{"compound": "La₂YbSnO₆", "space_group": "No. 148", "method": "r²SCAN", "in-plane electron effective mass m*ab [m₀]": 0.59, "effective electron mass in the c direction [m₀]": 0.40}
{"compound": "Cs2LiHg3F12", "space_group": "R-3", "method": "r²SCAN", "in-plane electron effective mass m*ab [m₀]": 24}
{"compound": "Na3Y3US8", "space_group": "R-3m", "method": "r²SCAN", "in-plane electron effective mass m*ab [m₀]": 7.5}
{"compound": "Na₄P₄O₈N₄H₄·2H₂O", "space_group": "No. 15", "method": "r²SCAN", "conduction-band effective mass at 19° from the c axis [m₀]": 0.54, "electron effective mass perpendicular to that direction [m₀]": 0.53}
{"compound": "K₂IF₅", "space_group": "No. 2", "method": "r²SCAN", "electron mass 9° off the [110] direction [m₀]": 2.5, "electron mass 19° off the [101] direction [m₀]": 4.9, "electron mass 11° off the [11̄1̄] direction [m₀]": 6.2}
{"compound": "KErTe₂", "space_group": "No. 166", "method": "r2SCAN+rVV10", "in-plane electron effective mass m*ab [m₀]": 0.40, "effective electron mass in the c direction [m₀]": 0.74}
{"compound": "Na₃PtIn₃O₈", "space_group": "No. 166", "method": "r²SCAN", "in-plane electron effective mass m*ab [m₀]": 0.37, "effective electron mass in the c direction [m₀]": 0.44}
{"compound": "SrMn(SeO₄)₂", "space_group": "No. 148", "method": "r2SCAN+U", "in-plane electron effective mass m*ab [m₀]": 0.47, "effective electron mass in the c direction [m₀]": 0.56}